Calculated properties

Formula	Symmetry	System	Theory	Calculated energy gap [eV]
ScPtGaAl	Cmc2<sub>1</sub>, No. 36	(010) surface plane, 9.7-Å-thick slab	DFT-HSE06	0.0